First-principles data

crystal  system  functional  average in-plane Young's modulus Y_2D [N/m]
tin telluride SnTe2  free-standing 2D crystal  PET-OMAD-S (machine-learned potential)  30.05